Within B2GP-PLYP-D3(BJ)//ωB97X-D3(BJ), the gas-phase dissociative ionization e⁻ + W(C2Me2)(CO)4 → W(CO)4 + MeC≡CMe⁺ + 2 e⁻ (C2Me2: 2-butyne) (remark: not checked against measurements) is found to have a reaction threshold energy from thermochemistry at 0 K of 11.88 eV.

Within transition-state theory on rev-vdW-DF2//r²SCAN+rVV10, the reaction N-H* + MoCl5 → N-MoCl4* + HCl at a full inhibitor layer of acetylacetone (enol) (bound by Hacac + NH2* → C5H7O2* + NH3; 3.4 per nm²), less one molecule per cell, on amorphous Si3N4 with 4.3 NH2 and 4.3 NH per nm² (1.16 nm² cell, gas at 10 Pa) (remark: not checked against measurements; from a constrained structure, not a true saddle; its edge-sharing tetrahedra may be unusually reactive; one patch of a glass that a learned potential made; the slab has a lower form; the true top may be higher; with estimated vibrations) is found to have a log10 of the net rate per site in s⁻¹ at 250 °C, ignoring competing reactions of -6.5, a log10 of the net rate per site in s⁻¹ at 400 °C, ignoring competing reactions of -5.5 and a log10 of the net rate per site in s⁻¹ at 550 °C, ignoring competing reactions of -4.9.

Within PBE0-D3(BJ)//ωB97X-D3(BJ), the GaCl(NC4H8)⁺ + Cl + 2e⁻ channel in electron ionization of gaseous GaCl2(NC4H8) (ligand: pyrrolidino) (remark: not checked against measurements) is found to have a reaction threshold energy from thermochemistry at 0 K of 11.33 eV.

The loosely packed step along the [11-2] direction on the (111) facet of cobalt disilicide (fluorite structure, unreconstructed, terrace ending in a whole Si-Co-Si layer, one layer high, from the vicinal (375) surface with terraces 9.4 Å wide, second lowest-energy edge termination in PBEsol at midway chemical potentials, whose least coordinated atom is Si with 5 neighbours, stoichiometric) was studied in LDA on rescaled PBEsol geometries (remark: the same calculation in r2SCAN+rVV10 missed its lab check), where its formation energy per step-edge period equals 1943 meV and its step energy per unit length equals 300.0 meV/Å.